We ran r2SCAN on the Hf-V-Bi compound HfV3Bi2 [Cmcm] (remark: doubtful) and found that its average distance between Hf and its 4 nearest neighbours is 2.777 Å.